Calculated properties

Task: estimate the MACE-MPA-0 (machine-learned potential) result for tetragonal ZrWGe (space group I4/mmm, no. 139).
Answer: B0 178 GPa